CNTi2 (space group I41/amd), interstitial In (In_i), alloy with an ordered atomic arrangement; RPBE on r2SCAN geometries (remark: not checked against measurements; it pushes an atom of N off its site); heat of solution of In from bulk indium 12.06 eV
TiTaN2 (space group I41/amd), Au on Ta's site, an ordered alloy; RPBE on r2SCAN geometries (remark: not checked against measurements); dissolution energy of Au with elemental bulk Au and Ta as reference states 5.47 eV
NW (space group Pm-3m), Y at the W position (Y_W), chemical-potential range limited by precipitation of the pure elements or by vacancies forming spontaneously, without other compounds as competing phases; RPBE on r2SCAN geometries (remark: not checked against measurements); Y impurity formation energy in the W-rich limit, referenced to bulk Y 1.10 eV; Y impurity formation energy in the N-rich limit, referenced to bulk Y 0.63 eV
TiB2 (space group P6/mmm), interstitial Rh; r²SCAN (remark: not checked against measurements; may not be converged with the cell's size; it pushes an atom of B off its site); heat of solution of Rh from bulk rhodium 9.64 eV
Ti (space group P63/mmc), Ar trapped at a vacancy, Ar next to 12 Ti, including the vacancy's formation, Ar taken from Ar gas; RPBE on rescaled r2SCAN geometries (remark: not checked against measurements); E_sol (no ZPE) 5.90 eV; energy of solution corrected for zero-point vibrations using r2SCAN frequencies 5.92 eV
AlMo3 (space group Pm-3n), Zn at the Mo position (Zn_Mo); optB86b-vdW on r2SCAN geometries (remark: not checked against measurements); dissolution energy of Zn with elemental bulk Zn and Mo as reference states 1.62 eV
NW2 (space group I41/amd), interstitial Ni (Ni_i); r²SCAN (remark: not checked against measurements; the host's order may not be its lowest; the ideal crystal is unstable in this method; a lower, disordered structure isn't counted); heat of solution of Ni from bulk nickel 3.27 eV
silver interstitial in methylated silica glass (SiCOH) with two methyls per three silicon atoms, in charge state +2, E_F = (E_VBM + E_CBM)/2, averaged over the most favourable site per cell; r²SCAN (remark: not checked against measurements; the glass is a bond-switching model); heat of solution relative to bulk Ag 6.14 eV; E_sol vs. isolated Ag atom 3.27 eV
N3Nb4 (space group I4/mmm), Ge at the N position (Ge_N), energetically preferred site among the inequivalent ones; PBEsol on r2SCAN geometries (remark: not checked against measurements); Ge impurity formation energy, referenced to bulk Ge and N2 6.02 eV
Ni2Si (space group Pnma), Ar at a vacancy trap on the Ni sublattice, lowest inequivalent Ni site, Ar nearest neighbours: 10 Ni, 6 Si, including creation of the vacancy, Ar from Ar(g), removed Ni relative to pure Ni; r2SCAN+rVV10 on rescaled r2SCAN geometries (remark: not checked against measurements); E_sol (no ZPE) 9.16 eV; energy of solution corrected for zero-point vibrations using r2SCAN frequencies 9.20 eV
CW (space group P-6m2), Sn at the C position (Sn_C); RPBE on r2SCAN geometries (remark: not checked against measurements); heat of solution of tin (references: bulk Sn, diamond-phase carbon) 9.65 eV
NbSi2 (space group P6222), Cu on Nb's site; PBEsol on r2SCAN geometries (remark: not checked against measurements); dissolution energy of Cu with elemental bulk Cu and Nb as reference states 3.29 eV
SiTi (space group Pnma), Sb at the Ti position (Sb_Ti); RPBE on r2SCAN geometries (remark: not checked against measurements); dissolution energy of Sb with elemental bulk Sb and Ti as reference states 4.78 eV
Ni3Si (space group Pm-3m), Ru at the Ni position (Ru_Ni), chemical-potential range limited by precipitation of the pure elements or by vacancies forming spontaneously, without other compounds as competing phases; PBEsol on r2SCAN geometries (remark: not checked against measurements); Ru impurity formation energy in the Ni-rich limit, referenced to bulk Ru 0.99 eV; Ru impurity formation energy in the Si-rich limit, referenced to bulk Ru 0.28 eV
Ta2C (space group P-3m1), Zn on C's site; PBEsol on r2SCAN geometries (remark: not checked against measurements); heat of solution of zinc (references: bulk Zn, diamond-phase carbon) 6.07 eV
N3Ta4 (space group I4/mmm), Ga at the N position (Ga_N), B1-derived structure with ordered vacancies, energetically preferred inequivalent site; RPBE on r2SCAN geometries (remark: not checked against measurements); Ga impurity formation energy, referenced to bulk Ga and N2 5.86 eV
Hf (space group P63/mmc), Bi on Hf's site; RPBE on r2SCAN geometries (remark: not checked against measurements); heat of solution of Bi from bulk bismuth 0.09 eV
Al2Au (space group Fm-3m), Ga at the Al position (Ga_Al); r²SCAN (remark: not checked against measurements); dissolution energy of Ga with elemental bulk Ga and Al as reference states 0.40 eV
Re_i in amorphous Mo2C, relaxation started from the biggest holes in the network, averaged over sites; r²SCAN (remark: not checked against measurements; a learned potential made the glass); heat of solution relative to bulk Re 1.27 eV
Bi_i in amorphous La2O3, in charge state +5, E_F = (E_VBM + E_CBM)/2, averaged over the most favourable site per cell; DD-PBE0 on r2SCAN geometries (remark: not checked against measurements; a learned potential made the glass; the glass settled further in some cells; charge or spin leaves the guest in some cells; this method may prefer other sites); E_sol vs. isolated Bi atom 0.70 eV
Ta (space group Im-3m), interstitial He (He_i), He(g) → He at the minimum-energy site, 4 Ta in its coordination shell; r²SCAN (remark: not checked against measurements); E_sol (no ZPE) 3.38 eV; ZPE-corrected solution energy 3.48 eV
AlCTi2 (space group P63/mmc), Zr at the Al position (Zr_Al); RPBE on r2SCAN geometries (remark: not checked against measurements); dissolution energy of Zr with elemental bulk Zr and Al as reference states 1.29 eV
extra Mn atom in amorphous fluorosilicate glass (SiOF) with 7% F, total cell charge 0, mean over cells of the lowest-energy site; r²SCAN (remark: not checked against measurements; the glass is a bond-switching model); heat of solution relative to bulk Mn 2.02 eV; E_sol vs. isolated Mn atom -1.20 eV
an extra Ti atom in amorphous Si3N4, charge +3, Fermi level at mid-gap, mean over cells' lowest sites; HSE06 on r2SCAN geometries (remark: not checked against measurements; a learned potential made the glass; the guest binds to a flaw of the glass in some cells); E_sol vs. isolated Ti atom -3.98 eV
Si2W (space group I4/mmm), interstitial S (S_i), lowest-energy site, S coordinated by 6 Si and 2 W, relative to gas-phase S2; RPBE on rescaled r2SCAN geometries (remark: not checked against measurements); E_sol (no ZPE) 6.17 eV; energy of solution corrected for zero-point vibrations using r2SCAN frequencies 6.24 eV
TiAlN2 (space group I41/amd), interstitial C, most stable site, C taken from CH4 with release of H2; PBEsol on rescaled r2SCAN geometries (remark: not checked against measurements); E_sol (no ZPE) 6.17 eV; energy of solution corrected for zero-point vibrations using r2SCAN frequencies 5.67 eV
Si2Zr (space group Cmcm), P at a vacancy trap on the Zr sublattice, P coordinated by 2 Si and 5 Zr, one Si displaced from its own site onto the Zr sublattice, vacancy formation energy included, P referenced to P2 gas and removed Zr to elemental Zr; r²SCAN (remark: not checked against measurements); E_sol (no ZPE) 3.26 eV; ZPE-corrected solution energy 3.29 eV
non-crystalline Al2SiO5, one Ne atom, most stable site in a single supercell, center 2.95 Å from the nearest unperturbed host atom, shortest guest–host distance d(Ne–O) = 2.98 Å; PBE0-D3(BJ) on r2SCAN+rVV10 geometries (remark: not checked against measurements; a learned potential made the glass; bonds of the glass change); binding energy of the dissolved species in the host (free gas as zero, negative if bound) -0.08 eV
non-crystalline Ta3N5, one Ar atom, most stable site in a single supercell, center 2.82 Å from the nearest unperturbed host atom, shortest guest–host distance d(Ar–N) = 2.90 Å; r2SCAN on r2SCAN+rVV10 geometries (remark: not checked against measurements; a learned potential made the glass); binding energy of the dissolved species in the host (free gas as zero, negative if bound) 0.42 eV
an extra Co atom in hydrogenated amorphous carbon (a-C:H) with 36% H, charge -1, Fermi level at mid-gap, mean over cells' lowest sites; PBEsol on r2SCAN geometries (remark: not checked against measurements; the glass is a bond-switching model; an electronic state is unsure; the glass settled further in some cells; this method may prefer other sites); heat of solution relative to bulk Co 2.31 eV; E_sol vs. isolated Co atom -3.51 eV
Ni2Al3 (space group P-3m1), Y on Ni's site; r²SCAN (remark: not checked against measurements); dissolution energy of Y with elemental bulk Y and Ni as reference states 3.39 eV
Pd_i in a-SiCN:H ([H] = 39 at.%), in charge state +2, E_F = (E_VBM + E_CBM)/2, averaged over the most favourable site per cell; r2SCAN+rVV10 on r2SCAN geometries (remark: not checked against measurements; the glass is a bond-switching model; the glass settled further in some cells); heat of solution relative to bulk Pd 4.04 eV; E_sol vs. isolated Pd atom -0.40 eV